Computed values

bare Pd(111), surface Pd atom (bonded to 2 H and 9 Pd, and to Si of the adsorbate; 0.2 Å above the adsorbate-free surface's top heavy atom) beside reacted SiH4 (split into SiH (on Pd) and 3 × H (on Pd)), coverage 0.95 per nm² by r²SCAN on r²SCAN+rVV10 geometries (remark: other products may be lower) -> ground-state partial charge on Pd from Bader analysis -0.20 e, atoms-in-molecules (AIM) charge on Pd with the core vacancy present and its charge counted 0.07 e